Simulation summary

Ir₄GeAs₃ (Pm) by r2SCAN → volume 15.9 Å³/atom